Computed values

Compound & Space group & Functional & Density of states N(E) averaged over approximately E$_F$ ± 0.2 eV [states/eV per atom] \\
\hline
La$_2$Pd$_2$Au$_3$ & C2/m & TASK & 0.364 \\
Ca$_2$Au$_2$AsSb & P3m1 & MN15-L & 0.110 \\